formula; system; functional; remark; result
bare Cu(111) surface; "reaction Co(CO)3(NO) → Co(CO)2(NO)* + CO* at a full inhibitor layer of butanethiol (bound by BuSH → C4H9S* + ½ H2; 6.1 per nm²), less one molecule per cell,, lateral cell area: 1.48 nm²"; optB88-vdW//r2SCAN+rVV10; "not checked against measurements; the inhibitors move aside, over an unknown barrier"; adsorbed-product state energy with respect to the isolated reactants 0.74 eV
bare β-Mo2N(001); MoO2Cl2 adsorbed, 1.44 nm² cell, gas at 10 Pa; transition-state theory on optB88-vdW//r2SCAN+rVV10; "not checked against measurements; its electronic state is in doubt; r2SCAN+rVV10's magnetism here may be an artefact; the slab has a lower form"; log₁₀ of the equilibrium fractional surface coverage of the undissociated molecule at 250 °C, reactions excluded 0.0
Si0.5Ge0.5(100), with OH on each dimer's Si and H on its Ge, on alternate sides of the row; reaction Ge-H* + Ru(EtCp)2 → Ge-Ru(EtCp)* + EtCpH (Ru(EtCp)2 = bis(ethylcyclopentadienyl)ruthenium), 1.22 nm² cell, gas at 10 Pa; transition-state theory on r2SCAN+rVV10; "this method missed its lab check on sticking probabilities; a lower path may exist; crowded by its periodic images; one random arrangement of the alloy"; "Arrhenius activation energy of the reaction from the adsorbed state at 250 °C 2.14 eV; lg(A/s⁻¹) for the forward reaction of the adsorbed reactant, T = 250 °C 12.7; log10 of the first-order rate constant for reaction of the adsorbed species, in s⁻¹, at 250 °C -7.9; log10(k_−1/s⁻¹) for the reverse step at 250 °C 1.8; base-10 logarithm of the reactive sticking coefficient, 250 °C -16.9"
a-Al2O3 (7.2 OH/nm²); "reaction O-H* + InCp → O-In* + CpH (InCp = (cyclopentadienyl)indium) at a full inhibitor layer of (dimethylamino)trimethylsilane (bound by SiMe3(NMe2) + H* → SiC3H9* + C2H7N; 2.7 per nm²), lateral cell area: 1.11 nm²"; HSE06-D3(BJ)//r2SCAN+rVV10; "not checked against measurements; one patch of a glass that a learned potential made; the slab has a lower form"; "TS energy relative to separated reactants 0.31 eV; activation energy Ea referenced to the adsorbed state 0.96 eV; change in transition-state energy due to the inhibitor (inhibited − uninhibited, most favorable site on each) 0.45 eV; adsorbed-product state energy with respect to the isolated reactants -0.77 eV; ΔE_rxn (separated reactants → separated products) -0.29 eV"
bare Ru(0001); "reaction [C5H6O2]H* + CoCp2 → [C5H6O2]Co(C5H5)* + CpH (CoCp2 = bis(cyclopentadienyl)cobalt) at a full inhibitor layer of acetylacetone (enol) (bound by Hacac → C5H7O2* + ½ H2; 2.5 per nm²), less one molecule per cell,, 1.57 nm² cell, gas at 10 Pa"; transition-state theory on r2SCAN+rVV10; "not checked against measurements; a structure isn't fully relaxed; from a constrained structure, not a true saddle; the final products' energy is unknown; with estimated vibrations"; "log10 of the net turnover frequency in s⁻¹ at 150 °C, neglecting competing reactions -15.4; log10 of the net turnover frequency in s⁻¹ at 250 °C, neglecting competing reactions -12.4; log10 of the net turnover frequency in s⁻¹ at 350 °C, neglecting competing reactions -10.5"
methylated amorphous SiO2 (a model of SiOCH), with 2.8 Si-CH3 and 1.4 OH per nm²; "H2 adsorbed on a full inhibitor layer of butyltrihydroxysilane (bound by Si(nBu)(OH)3 → SiC4H11O3* + H*; 2.8 per nm²), 1.45 nm² cell, gas at 10 Pa"; transition-state theory on r2SCAN+rVV10; "this method missed its lab check on layers' densities and losses; one patch of a glass that a learned potential made; the slab may have a lower form"; log₁₀ of the equilibrium fractional surface coverage of the undissociated molecule at 250 °C, reactions excluded -7.1
amorphous WO3 with 4.1 OH per nm² (a model of tungsten's native oxide), carrying the product of O-H* + Mo(MeCp)(CO)2(NO) → O-Mo(CO)2(NO)* + MeCpH; reaction Mo(CO)2(NO)* + H2 → Mo(CO)(NO)(H2)* + CO, lateral cell area: 1.46 nm²; optB88-vdW//r2SCAN+rVV10; "not checked against measurements; an approximate top, which may be no true saddle; one patch of a glass that a learned potential made; the precursor's own reaction is doubtful"; TS energy relative to separated reactants 1.11 eV
model native oxide of Cu: Cu2O(100), bridging OH coverage 5.6 per nm²; "reaction O-[C4H12NSi]* + HfCl4 → O-HfCl3* + [C4H12NSi]Cl at a full inhibitor layer of bis(dimethylamino)dimethylsilane (bound by SiMe2(NMe2)2 + H* → SiC4H12N* + C2H7N; 1.4 per nm²), less one molecule per cell,, lateral cell area: 1.43 nm²"; optB88-vdW//r2SCAN+rVV10; not checked against measurements; "TS energy relative to separated reactants 0.35 eV; activation energy Ea referenced to the adsorbed state 2.02 eV; adsorbed-product state energy with respect to the isolated reactants -0.78 eV; ΔE_rxn (separated reactants → separated products) -0.15 eV"
Co native oxide surface model: wurtzite CoO(0001), 5.7 OH/nm², all bridging; "reaction C2H5O* → C2H4 + OH* at a full inhibitor layer of ethanol (bound by EtOH + OH* → C2H5O* + H2O; 5.7 per nm²), lateral cell area: 1.40 nm²"; transition-state theory on r2SCAN+rVV10; "this method missed its lab check on layers' densities and losses; the initial surface has a lower form; the loss may only thin the layer; the reference surface relaxed to a lower form; with estimated vibrations"; "log10 of the net turnover frequency in s⁻¹ at 150 °C, neglecting competing reactions -10.0; log10 of the net turnover frequency in s⁻¹ at 250 °C, neglecting competing reactions -5.5; log10 of the net turnover frequency in s⁻¹ at 350 °C, neglecting competing reactions -2.4; log10 of the net turnover frequency in s⁻¹ at 450 °C, neglecting competing reactions -0.2"
Si(100)-(2×1), with one NH2 and one H on each dimer, and every NH2 on the same side of the row versus amorphous SiO2 with 4.1 OH per nm²; initial uptake of tricarbonyl(trimethylenemethane)ruthenium with no inhibitor, under 10 Pa of precursor; transition-state theory on rev-vdW-DF2//r2SCAN+rVV10 (no better than guessing on published processes); "this method missed its lab check on sticking probabilities; first steps on ideal surfaces, not a film's selectivity; one patch of a glass that a learned potential made; the limits are for a further step that takes 1 s or no time; the reference surface relaxed to a lower form; the slab has a lower form; this approach missed its lab check on selectivity"; "lower bound on log10 of the nitrided Si to SiO2 uptake-rate ratio at 150 °C -10.7; lower bound on log10 of the nitrided Si to SiO2 uptake-rate ratio at 250 °C -8.5; lower bound on log10 of the nitrided Si to SiO2 uptake-rate ratio at 350 °C -6.9; upper bound on log10 of the nitrided Si to SiO2 uptake-rate ratio at 150 °C -4.6; upper bound on log10 of the nitrided Si to SiO2 uptake-rate ratio at 250 °C -1.5; upper bound on log10 of the nitrided Si to SiO2 uptake-rate ratio at 350 °C 0.8"
a-HfO2 (6.7 OH/nm²); reaction acetone → C3H5O* + H* (as an enolate), 1.19 nm² periodic slab, gas held at 10 Pa; transition-state theory on HSE06-D3(BJ)//r2SCAN+rVV10; "r2SCAN+rVV10 missed its lab check on sticking probabilities; one patch of a glass that a learned potential made; with estimated vibrations"; log10 of the first-order rate constant for reaction of the adsorbed species, in s⁻¹, at 250 °C 3.4
amorphous Ta2O5 at 4.7 OH per nm² with surface O-MoO2Br* formed via O-H* + MoO2Br2 → O-MoO2Br* + HBr; reaction MoO2Br* + H2 → MoHO2* + HBr, lateral cell area: 1.27 nm²; r2SCAN+rVV10; "one patch of a glass that a learned potential made; the precursor's own reaction is doubtful; the slab has a lower form"; "dTS(H–Br) of the bond formed in the reaction 1.72 angstrom; dTS(Mo–H) of the bond formed in the reaction 1.85 angstrom; H-H separation in the transition state, bond broken in the reaction 1.00 angstrom; Mo–Br separation at the saddle point for the bond that breaks 3.07 angstrom; lower bound on ν_imag of the transition state 280 cm-1; zero-point energy difference between the transition state and the separated reactants 0.08 eV"